Relaxed structures from a DFT study of these cases:
- N on O's site with added H near the interface of amorphous Al2O3 on amorphous In3GaZn2O8
- N on O's site near the interface of amorphous Al2O3 on amorphous In3GaZn2O8

They can include metastable forms and reference structures, such as a clean host or a free molecule. Learned potentials proposed many of the starting structures, and made any amorphous part.

A periodic cell (Al52Ga10HIn30NO157Zn20, charge +5, net moment 1 μB), relaxed in r2SCAN:
271
Lattice="11 0 0 0 11 0 0 0 26.1985" pbc="T T T"
O 7.529 9.481 0.276
O 0.218 10.033 0.324
In 8.215 3.445 0.481
Zn 3.463 0.392 0.701
In 2.591 3.82 0.659
O 5.586 7.219 0.672
Zn 6.81 0.196 0.795
Ga 5.783 5.338 1.044
O 9.259 5.075 1.124
In 3.497 7.498 1.084
In 9.353 9.073 1.134
O 5.997 3.159 1.172
O 1.328 7.711 1.159
O 3.908 5.269 1.431
In 0.089 6.031 1.362
Zn 0.048 2.56 1.688
O 3.259 9.729 1.73
O 3.307 2.06 1.912
O 9.206 2.223 1.856
Zn 1.337 9.63 1.975
O 1.096 4.08 2.296
O 5.879 0.111 2.518
O 9.502 7.449 2.453
O 0.867 0.875 2.6
O 8.909 10.455 2.748
In 5.365 2.133 2.842
O 6.563 5.659 2.82
Zn 8.51 5.689 2.783
O 4.022 7.348 3.17
Zn 4.234 5.266 3.397
Ga 2.367 1.566 3.468
In 4.407 9.572 3.489
Ga 10.402 0.146 3.552
Zn 8.997 2.689 3.698
O 0.649 6.564 3.739
O 0.294 9.46 3.654
O 7.23 1.968 3.994
O 4.764 3.58 4.24
O 9.594 4.49 4.167
Ga 10.255 7.771 4.152
O 3.611 0.457 4.315
Zn 2.423 7.215 4.297
In 7.382 10.741 4.269
In 0.767 4.516 4.357
O 6.196 9.018 4.352
In 6.48 6.975 4.564
O 10.144 1.442 4.832
O 1.829 2.631 4.92
O 2.728 5.381 4.871
O 8.593 7.145 5.073
O 3.1 8.813 5.263
Zn 1.317 9.515 5.304
In 6.552 2.791 5.751
O 6.927 4.901 5.755
O 10.933 8.152 5.935
O 8.832 10.206 5.863
Zn 4.428 0.511 6.05
In 3.396 3.846 5.968
O 6.43 0.543 6.119
In 9.004 5.048 6.109
O 5.388 7.051 6.385
Zn 1.373 1.631 6.588
O 0.24 4.776 6.644
O 4.675 2.395 6.663
O 1.024 10.74 6.735
In 9.546 0.921 6.811
O 8.472 2.893 6.88
Zn 0.484 6.664 7.018
In 8.907 8.424 6.953
In 4.079 8.393 7.141
Zn 5.948 5.487 7.314
O 2.291 3.041 7.68
O 9.419 6.445 7.656
O 4.348 10.435 7.724
O 1.983 7.812 7.819
Ga 0.996 9.453 8.066
In 6.561 10.872 8.125
O 0.033 1.76 8.186
O 4.298 4.829 8.166
O 7.245 8.859 8.247
In 0.496 3.791 8.566
O 10.305 9.012 8.633
O 8.528 0.633 8.729
In 4.155 2.701 8.674
In 7.959 2.845 8.93
O 6.979 4.811 8.938
O 6.054 1.877 9.005
Zn 8.631 5.774 9.26
O 4.378 8.227 9.512
Zn 2.517 7.383 9.646
O 1.764 10.103 9.604
Zn 1.1 0.941 9.665
O 9.679 4.087 9.703
In 3.843 10.341 9.906
In 5.124 5.289 10.04
O 2.977 1.49 10.131
In 6.765 8.455 10.223
Ga 10.268 8.182 10.284
O 5.985 10.519 10.289
O 8.66 7.261 10.477
O 1.363 3.984 10.626
O 0.749 7.147 10.583
In 9.125 0.292 10.741
O 4.601 3.431 10.787
Zn 6.058 1.737 10.964
O 8.069 2.103 11.029
O 3.312 6.208 11.029
O 10.934 1.368 11.223
Ga 2.864 3.08 11.247
O 6.206 6.538 11.228
O 9.85 9.515 11.488
In 9.655 3.326 11.699
In 1.436 5.712 11.922
In 4.544 7.691 11.981
O 3.664 9.702 12.031
Zn 8.065 6.467 12.201
O 6.326 8.751 12.456
O 5.469 1.316 12.701
N 2.533 1.624 12.791
O 8.498 4.685 12.804
Zn 5.549 10.448 12.831
O 2.811 4.238 12.97
Ga 0.143 1.029 13.084
O 9.453 0.295 13.25
O 10.907 2.87 13.441
In 2.259 9.25 13.428
Ga 9.771 9.278 13.429
O 8.67 7.732 13.53
O 3.27 1.492 13.655
H 2.314 3.807 13.68
O 0.31 5.605 13.7
O 0.437 8.317 13.658
O 3.611 7.203 13.76
O 5.828 4.054 13.95
Zn 4.308 5.226 13.913
Ga 5.94 2.209 14.208
O 1.136 10.942 14.202
Al 7.664 4.27 14.358
O 7.745 2.449 14.543
Al 10.748 4.185 14.61
In 7.064 8.435 14.592
O 6.285 10.347 14.686
Al 0.458 6.993 14.843
O 9.258 9.73 15.223
In 8.94 0.855 15.291
O 7.192 5.729 15.393
O 2.932 9.293 15.403
O 9.24 4.436 15.464
Al 3.573 7.571 15.731
O 5.23 1.568 15.841
O 4.034 5.685 15.832
O 1.895 6.734 15.778
O 5.534 7.642 15.899
O 0.784 4.215 16.027
O 10.19 7.121 16.047
Al 1.686 10.457 15.957
Al 5.994 0 16.276
O 2.968 3.351 16.256
Al 8.686 6.199 16.322
O 10.346 2.122 16.446
Al 2.39 5.079 16.418
Al 5.687 5.793 16.432
O 1.972 0.994 16.68
Al 1.261 2.569 16.66
Al 9.738 8.8 16.681
O 8.05 8.002 16.755
O 0.366 9.614 16.8
O 7.652 0.289 16.851
Al 4.472 2.769 16.94
Al 9.402 3.496 17.214
O 5.624 4.106 17.2
O 5.394 9.743 17.35
Al 6.422 8.182 17.51
O 3.657 7.692 17.716
O 7.833 2.799 17.815
O 8.686 5.129 17.755
O 6.392 6.336 18.026
Al 7.05 4.373 18.231
O 2.25 5.251 18.193
O 2.605 10.207 18.16
Al 7.728 1.149 18.383
O 4.11 1.911 18.419
Al 4.026 9.291 18.356
O 1.352 2.593 18.516
Al 0.877 9.593 18.523
Al 2.477 1.005 18.645
Al 2.559 6.865 18.847
O 10.156 3.46 18.939
O 10.002 9.066 18.902
O 1.203 7.954 19.056
O 6.305 0.539 19.18
O 9.237 0.827 19.242
Al 1.044 4.33 19.199
O 6.707 8.509 19.237
O 0.75 0.217 19.331
Al 10.767 1.811 19.38
O 10.953 5.707 19.393
Al 7.089 6.79 19.739
Al 9.301 5.023 19.82
Al 10.566 7.409 19.816
O 7.358 4.702 19.937
O 8.824 6.814 19.942
Al 4.935 1.508 20.007
O 4.432 9.297 20.123
Al 9.364 10.262 20.109
Al 6.261 9.953 20.32
O 3.173 0.857 20.403
O 3.326 6.687 20.426
O 1.81 4.22 20.847
O 5.82 6.369 20.911
O 5.793 2.797 20.979
O 7.895 10.193 21.006
O 0.396 1.906 21.052
Al 0.94 0.159 21.264
Al 4.721 7.738 21.27
O 5.419 0.333 21.389
Al 6.022 4.608 21.384
O 1.999 9.713 21.382
O 9.728 4.619 21.518
O 0.032 7.439 21.528
O 10.393 10.314 21.505
Al 3.682 10.434 21.473
Al 2.862 5.464 21.618
O 6.089 8.782 21.93
Al 1.263 3.015 22.066
O 4.265 4.564 22.238
Al 6.431 1.639 22.327
Al 1.589 8.126 22.324
Al 10.968 5.75 22.431
O 3.524 8.177 22.552
Al 7.493 9.573 22.631
O 8.099 2.283 22.683
O 1.738 6.26 22.709
Al 8.752 4.107 22.943
O 7.093 4.832 22.856
O 2.655 2.408 23.035
O 0.939 0.395 23.108
O 0.476 3.985 23.266
Al 10.469 10.084 23.283
O 3.831 10.854 23.288
O 8.963 8.967 23.421
O 6.91 0.069 23.515
Al 4.052 3.37 23.543
O 5.501 2.352 23.706
O 9.698 5.901 23.679
Al 2.464 0.799 23.806
O 0.685 8.824 23.822
O 4.935 6.409 24.167
Al 4.068 7.882 24.198
Al 8.537 1.566 24.269
Al 6.508 5.769 24.262
Al 5.295 10.79 24.312
Al 9.204 7.427 24.361
O 9.85 0.363 24.519
O 9.261 3.362 24.611
O 7.503 7.165 24.796
O 5.305 9.089 24.801
Al 0.009 3.809 24.947
O 3.971 3.376 25.332
O 2.745 8.045 25.339
O 2.136 0.522 25.481
Al 0.345 0.59 25.58
Al 5.631 2.544 25.61
O 6.61 4.652 25.643
Al 0.949 8.388 25.593
O 7.418 1.743 25.667
O 5.095 0.731 25.833
O 10.215 7.723 25.794
Al 6.503 8.238 25.799
O 0.331 2.327 25.936
O 0.986 4.919 25.927

A periodic cell (Al52Ga10HIn30NO157Zn20, charge +6), relaxed in r2SCAN:
271
Lattice="11 0 0 0 11 0 0 0 26.1985" pbc="T T T"
O 0.3 10.039 0.211
O 7.522 9.462 0.271
In 8.234 3.475 0.474
O 5.541 7.158 0.643
In 2.575 3.795 0.651
Zn 6.892 0.216 0.823
Zn 3.553 0.387 0.783
Ga 5.75 5.277 1.048
O 9.231 5.142 1.057
In 3.477 7.478 1.089
In 9.391 9.113 1.076
O 6.004 3.191 1.189
O 1.326 7.714 1.153
O 3.873 5.247 1.438
In 0.094 6.02 1.374
Zn 0.087 2.47 1.589
O 3.274 9.693 1.727
O 9.236 2.248 1.805
O 3.314 2.081 1.931
Zn 1.341 9.711 1.926
O 1.061 4.037 2.27
O 9.497 7.484 2.392
O 5.853 0.129 2.493
O 0.88 0.836 2.556
O 8.88 10.522 2.623
Zn 8.491 5.75 2.732
In 5.348 2.149 2.829
O 6.557 5.645 2.778
O 4.018 7.321 3.18
Zn 4.169 5.242 3.399
Ga 10.361 0.159 3.496
Ga 2.337 1.58 3.457
In 4.368 9.555 3.506
Zn 8.985 2.757 3.62
O 0.252 9.471 3.597
O 0.618 6.558 3.702
O 7.237 2.008 3.923
O 9.572 4.542 4.119
Ga 10.236 7.789 4.087
In 7.337 10.764 4.174
O 3.548 0.433 4.291
O 4.751 3.582 4.252
In 0.731 4.495 4.332
Zn 2.386 7.198 4.271
O 6.179 9.021 4.312
In 6.408 6.966 4.492
O 10.177 1.525 4.715
O 2.675 5.361 4.848
O 1.819 2.64 4.905
O 8.553 7.169 4.979
O 3.01 8.81 5.229
Zn 1.244 9.542 5.272
In 6.5 2.855 5.649
O 6.9 4.963 5.689
O 8.868 10.266 5.66
O 10.869 8.179 5.9
Zn 4.383 0.578 5.995
O 6.381 0.57 6
In 3.364 3.878 6.008
In 8.971 5.11 6.056
O 5.24 7.014 6.257
Zn 1.332 1.627 6.538
In 9.511 1.009 6.634
O 0.186 4.8 6.632
O 4.676 2.422 6.658
O 0.913 10.751 6.702
O 8.423 2.969 6.771
In 8.847 8.484 6.77
Zn 0.417 6.687 7.011
In 3.987 8.392 7.069
Zn 5.886 5.521 7.232
O 9.369 6.557 7.599
O 2.255 2.978 7.661
O 4.295 10.483 7.667
O 1.804 7.859 7.85
O 7.154 8.874 7.952
In 6.459 10.894 7.999
O 10.955 1.786 8.11
O 4.227 4.797 8.058
Ga 0.869 9.51 8.077
O 8.4 0.683 8.426
In 0.475 3.803 8.545
In 4.113 2.675 8.672
In 7.856 2.894 8.79
O 10.17 9.291 8.827
O 6.91 4.888 8.866
O 5.994 1.817 9.023
Zn 8.595 5.852 9.193
O 4.346 8.139 9.196
Zn 1.19 1.039 9.528
O 1.763 10.163 9.545
O 9.598 4.171 9.592
Zn 2.422 7.499 9.675
In 6.601 8.26 9.825
In 3.839 10.289 9.825
In 4.974 5.362 9.921
In 9.214 0.21 10.224
O 3.002 1.517 10.169
O 6.023 10.256 10.221
O 8.595 7.347 10.438
Ga 10.216 8.268 10.409
O 1.446 4.003 10.492
O 0.707 7.254 10.726
O 8.082 2.05 10.834
O 4.644 3.491 10.757
O 10.777 1.461 10.889
Zn 6.077 2.048 10.999
O 3.308 6.314 10.973
O 6.154 6.593 11.083
Ga 2.906 3.08 11.336
In 9.389 3.486 11.565
O 9.78 9.703 11.582
O 3.772 9.527 11.848
In 1.514 5.641 11.905
Zn 7.977 6.625 12.217
In 4.591 7.514 12.184
Zn 5.76 10.331 12.321
O 5.745 1.152 12.594
Ga 0.139 1.327 12.641
O 1.88 0.472 12.776
O 8.263 4.746 12.772
O 6.274 8.58 12.751
O 2.708 4.127 12.882
N 2.835 1.406 12.989
O 10.768 3.064 13.153
In 2.458 9.327 13.415
O 8.764 7.782 13.537
Ga 9.896 9.321 13.456
O 0.297 5.751 13.642
O 3.355 7.393 13.784
O 10.457 0.257 13.877
O 3.583 1.139 13.861
O 0.574 8.578 13.883
O 5.852 3.634 14.118
Zn 4.133 4.333 14.055
Ga 6.127 1.735 14.28
Al 7.619 4.123 14.351
O 7.921 2.296 14.483
Al 10.799 4.267 14.454
In 7.136 8.594 14.635
Al 0.556 7.054 14.816
O 6.521 10.616 14.763
H 0.732 0.662 15.067
O 9.146 9.707 15.189
In 9.062 0.838 15.41
O 9.309 4.406 15.415
O 7.187 5.587 15.397
O 2.954 9.3 15.458
Al 3.569 7.502 15.65
O 1.491 0.834 15.686
O 4.031 5.553 15.693
O 0.881 4.1 15.834
O 1.901 6.691 15.857
O 5.522 7.578 15.887
O 10.216 7.101 15.977
O 5.371 1.508 16.061
Al 8.72 6.117 16.227
O 3 3.173 16.348
Al 2.403 4.986 16.369
Al 5.676 5.73 16.369
Al 1.868 10.235 16.393
Al 6.186 10.994 16.445
Al 1.257 2.469 16.54
Al 9.707 8.732 16.531
O 10.38 2.108 16.567
O 8.06 7.945 16.744
O 7.856 0.218 17.032
O 0.29 9.602 16.966
Al 4.542 2.709 17.058
Al 9.46 3.509 17.217
O 5.617 4.094 17.262
O 5.451 9.691 17.344
Al 6.415 8.101 17.506
O 8.754 5.131 17.736
O 3.586 7.767 17.69
O 7.906 2.811 17.86
O 6.406 6.295 18.007
O 2.702 10.524 17.951
O 2.204 5.228 18.149
Al 7.085 4.4 18.214
Al 4.024 9.357 18.309
O 1.398 2.34 18.381
Al 7.814 1.179 18.494
O 4.119 1.94 18.585
Al 0.626 9.582 18.737
Al 2.519 6.878 18.799
O 10.329 3.488 18.942
Al 2.546 1.067 19.009
O 1.217 8.01 19.131
O 6.343 0.536 19.189
Al 1.011 4.384 19.202
O 6.68 8.471 19.242
O 9.979 9.105 19.253
O 9.297 0.886 19.415
Al 10.853 1.789 19.419
O 0.831 0.163 19.494
O 10.966 5.774 19.464
Al 7.082 6.768 19.743
O 7.396 4.694 19.927
Al 9.311 5.045 19.857
O 8.806 6.805 19.993
Al 10.516 7.436 19.952
Al 5.021 1.495 20.104
O 4.371 9.34 20.081
Al 6.255 9.924 20.322
Al 9.351 10.354 20.338
O 3.331 6.678 20.362
O 3.241 0.867 20.609
O 1.85 4.192 20.792
O 5.811 6.338 20.89
O 5.877 2.772 21.027
O 0.485 1.911 21.105
O 7.85 10.175 21.093
Al 4.696 7.706 21.218
O 5.47 0.293 21.424
Al 6.049 4.588 21.379
O 9.75 4.599 21.531
O 1.969 9.77 21.534
Al 0.916 0.198 21.552
Al 2.889 5.458 21.563
O 10.989 7.467 21.639
Al 3.712 10.372 21.597
O 10.349 10.428 21.745
O 6.029 8.752 21.894
Al 1.341 3.051 22.093
O 4.29 4.559 22.179
Al 6.466 1.605 22.397
Al 1.575 8.14 22.383
Al 10.985 5.735 22.474
O 3.533 8.211 22.522
O 8.133 2.247 22.71
O 1.77 6.262 22.655
Al 7.39 9.525 22.687
O 7.113 4.827 22.842
O 2.738 2.469 23.038
Al 8.76 4.086 22.954
O 0.531 4.024 23.261
O 1.004 0.534 23.374
Al 10.287 9.93 23.434
O 3.89 10.866 23.36
O 8.844 8.847 23.46
O 6.891 0.037 23.562
Al 4.115 3.444 23.558
O 5.537 2.391 23.724
O 9.698 5.84 23.709
O 0.657 8.831 23.849
Al 2.624 0.918 23.912
O 4.909 6.361 24.087
Al 4.077 7.853 24.18
Al 8.582 1.573 24.311
Al 6.479 5.725 24.255
Al 9.158 7.325 24.425
Al 5.324 10.761 24.411
O 9.796 0.288 24.549
O 9.294 3.348 24.601
O 5.335 9.035 24.79
Al 0.033 3.816 24.935
O 7.473 7.077 24.862
O 3.983 3.389 25.337
O 2.746 8.017 25.307
Al 0.478 0.578 25.354
O 2.282 0.603 25.568
Al 5.67 2.587 25.617
O 6.556 4.571 25.595
Al 0.963 8.388 25.612
O 7.449 1.758 25.686
O 0.378 2.301 25.836
O 10.213 7.725 25.78
Al 6.502 8.197 25.842
O 5.151 0.752 25.874
O 0.987 4.926 25.924

A periodic cell (Al52Ga10HIn30NO157Zn20, charge +6), relaxed in r2SCAN:
271
Lattice="11 0 0 0 11 0 0 0 26.1985" pbc="T T T"
O 0.303 10.041 0.205
O 7.532 9.461 0.271
In 8.248 3.464 0.465
In 2.588 3.792 0.646
O 5.557 7.16 0.645
Zn 6.89 0.211 0.808
Zn 3.558 0.383 0.765
Ga 5.763 5.278 1.042
O 9.244 5.129 1.056
In 3.487 7.474 1.077
O 1.336 7.715 1.144
In 9.399 9.11 1.075
O 6.021 3.188 1.187
O 3.889 5.241 1.438
In 0.102 6.022 1.359
Zn 0.098 2.458 1.578
O 3.288 9.693 1.718
O 9.247 2.232 1.801
O 3.334 2.07 1.928
Zn 1.355 9.71 1.91
O 1.08 4.016 2.261
O 9.503 7.474 2.388
O 5.872 0.114 2.494
O 0.897 0.829 2.556
O 8.899 10.504 2.642
Zn 8.5 5.737 2.723
In 5.367 2.137 2.82
O 6.565 5.641 2.786
O 4.034 7.32 3.167
Zn 4.206 5.24 3.397
Ga 10.385 0.151 3.497
Ga 2.36 1.569 3.451
In 4.393 9.549 3.49
Zn 9.005 2.731 3.62
O 0.27 9.459 3.583
O 0.638 6.54 3.675
O 7.252 1.988 3.924
O 9.591 4.521 4.107
Ga 10.257 7.773 4.076
Zn 2.404 7.188 4.25
In 7.361 10.75 4.184
O 3.568 0.424 4.295
O 4.771 3.567 4.252
In 0.754 4.484 4.312
O 6.192 9.017 4.329
In 6.445 6.967 4.503
O 10.188 1.501 4.73
O 2.698 5.355 4.845
O 1.836 2.63 4.9
O 8.581 7.157 4.986
O 3.044 8.798 5.216
Zn 1.279 9.533 5.24
In 6.512 2.838 5.644
O 6.919 4.939 5.701
O 8.872 10.251 5.703
O 10.917 8.149 5.873
Zn 4.401 0.564 6
O 6.399 0.565 6.016
In 3.374 3.858 5.996
In 8.993 5.091 6.036
O 5.276 6.993 6.266
Zn 1.345 1.617 6.529
O 0.219 4.779 6.615
In 9.527 0.984 6.663
O 4.688 2.413 6.669
O 0.966 10.735 6.676
O 8.435 2.934 6.772
In 8.912 8.466 6.805
Zn 0.457 6.664 6.983
In 4.014 8.369 7.052
Zn 5.887 5.481 7.233
O 9.39 6.503 7.585
O 2.27 2.966 7.666
O 4.328 10.464 7.685
O 1.875 7.829 7.818
O 7.179 8.873 7.956
Ga 0.916 9.477 8.029
In 6.494 10.887 8.006
O 10.978 1.777 8.09
O 4.227 4.788 8.081
O 8.431 0.678 8.51
In 0.481 3.796 8.53
In 4.108 2.659 8.68
O 10.216 9.117 8.657
In 7.873 2.874 8.784
O 6.896 4.855 8.89
O 5.994 1.805 9.04
Zn 8.588 5.813 9.165
O 4.37 8.11 9.197
O 1.757 10.166 9.519
Zn 1.146 1.022 9.563
O 9.587 4.131 9.575
Zn 2.42 7.425 9.646
In 6.616 8.232 9.807
In 3.83 10.223 9.807
In 4.975 5.384 9.93
O 2.959 1.545 10.239
Ga 10.214 8.208 10.293
O 6.046 10.234 10.262
In 9.122 0.261 10.386
O 8.585 7.292 10.411
O 1.415 4.074 10.479
O 0.705 7.205 10.674
O 4.627 3.508 10.775
O 10.749 1.517 10.903
O 8.041 2.095 10.918
Zn 6.107 2.226 10.983
O 3.311 6.312 10.995
O 6.141 6.617 11.115
Ga 2.841 3.14 11.302
O 9.768 9.612 11.447
In 9.412 3.538 11.573
O 3.765 9.563 11.866
In 1.521 5.676 11.956
Zn 7.961 6.631 12.222
In 4.575 7.503 12.235
Zn 5.729 10.275 12.261
O 5.7 1.195 12.602
Ga 10.996 1.346 12.699
H 4.755 1.354 12.738
O 8.213 4.745 12.765
O 1.641 0.394 12.882
O 2.7 4.088 12.891
O 6.222 8.585 12.858
N 2.615 1.257 13.083
O 10.744 3.091 13.192
Ga 9.829 9.336 13.39
O 9.829 0.277 13.476
O 8.719 7.816 13.52
In 2.441 9.331 13.468
O 0.284 5.773 13.662
O 3.486 0.809 13.776
O 3.289 7.397 13.789
O 0.52 8.612 13.849
O 5.82 3.547 14.127
Zn 4.042 4.182 14.22
Al 7.601 4.127 14.364
Ga 6.229 1.704 14.459
Al 10.797 4.29 14.495
O 7.961 2.324 14.562
In 7.152 8.645 14.698
Al 0.523 7.103 14.825
O 6.489 10.706 14.789
O 9.188 9.704 15.222
In 9.168 0.818 15.44
O 9.292 4.446 15.414
O 7.153 5.588 15.392
O 2.918 9.302 15.502
O 1.557 0.907 15.733
O 4.011 5.599 15.696
Al 3.535 7.524 15.682
O 0.866 4.106 15.871
O 1.864 6.713 15.867
O 5.513 7.605 15.895
O 10.188 7.114 15.987
O 5.356 1.514 16.148
Al 8.698 6.127 16.224
O 3.044 3.251 16.272
Al 2.377 5.019 16.38
Al 5.653 5.76 16.377
Al 1.83 10.355 16.355
Al 6.182 0.007 16.528
Al 1.263 2.429 16.499
O 10.351 2.129 16.597
Al 9.718 8.745 16.585
O 8.036 7.966 16.743
O 7.868 0.228 17.038
O 0.296 9.605 16.964
Al 4.516 2.749 17.084
Al 9.438 3.524 17.23
O 5.602 4.123 17.268
O 5.426 9.689 17.364
Al 6.393 8.104 17.525
O 8.736 5.148 17.735
O 3.595 7.745 17.702
O 7.879 2.832 17.87
O 6.398 6.308 18.017
O 2.64 10.484 18.003
Al 7.071 4.423 18.222
O 2.224 5.228 18.157
Al 3.984 9.35 18.312
O 1.392 2.409 18.397
Al 7.809 1.199 18.497
O 4.079 1.969 18.593
Al 0.691 9.602 18.712
Al 2.525 6.869 18.815
Al 2.513 1.082 19.003
O 10.291 3.502 18.958
O 1.238 8.016 19.144
O 6.317 0.55 19.156
Al 1.026 4.354 19.184
O 6.689 8.479 19.25
O 10.01 9.111 19.215
O 9.282 0.898 19.42
Al 10.832 1.811 19.422
O 0.808 0.195 19.495
O 10.99 5.768 19.454
Al 7.099 6.776 19.753
O 7.397 4.715 19.934
Al 9.329 5.05 19.851
Al 10.545 7.441 19.93
O 8.828 6.815 19.979
Al 5.001 1.507 20.096
O 4.372 9.339 20.082
Al 6.251 9.933 20.313
Al 9.362 10.345 20.308
O 3.345 6.677 20.372
O 3.23 0.869 20.602
O 1.859 4.194 20.792
O 5.824 6.353 20.903
O 5.872 2.783 21.014
O 0.469 1.926 21.111
O 7.856 10.18 21.067
Al 4.702 7.715 21.218
O 5.474 0.306 21.408
Al 6.055 4.599 21.378
Al 0.909 0.207 21.532
O 9.755 4.612 21.531
O 1.963 9.776 21.521
Al 2.893 5.458 21.567
O 10.995 7.47 21.628
Al 3.706 10.371 21.584
O 10.347 10.427 21.728
O 6.031 8.769 21.897
Al 1.343 3.058 22.088
O 4.296 4.565 22.187
Al 6.469 1.615 22.379
Al 1.577 8.144 22.371
Al 10.989 5.743 22.466
O 3.535 8.226 22.518
O 8.135 2.257 22.698
O 1.775 6.27 22.655
Al 7.406 9.535 22.668
O 7.118 4.83 22.843
Al 8.766 4.092 22.949
O 2.737 2.467 23.036
O 0.538 4.032 23.26
O 3.896 10.869 23.348
O 1.001 0.526 23.365
Al 10.296 9.936 23.417
O 6.905 0.047 23.549
O 8.851 8.852 23.451
Al 4.118 3.438 23.552
O 5.542 2.388 23.717
O 9.708 5.845 23.71
O 0.66 8.83 23.842
Al 2.622 0.911 23.898
O 4.919 6.377 24.09
Al 4.083 7.867 24.173
Al 8.579 1.568 24.293
Al 6.485 5.731 24.252
Al 9.166 7.332 24.417
Al 5.334 10.768 24.394
O 9.798 0.288 24.538
O 9.299 3.347 24.595
O 5.34 9.047 24.792
Al 0.039 3.818 24.929
O 7.483 7.08 24.86
Al 0.477 0.578 25.341
O 3.994 3.389 25.334
O 2.754 8.025 25.303
O 2.284 0.6 25.556
Al 5.68 2.589 25.609
O 6.563 4.573 25.592
Al 0.968 8.39 25.602
O 7.455 1.756 25.676
O 0.383 2.3 25.828
O 10.22 7.724 25.778
Al 6.509 8.2 25.835
O 5.16 0.753 25.865
O 0.997 4.923 25.922
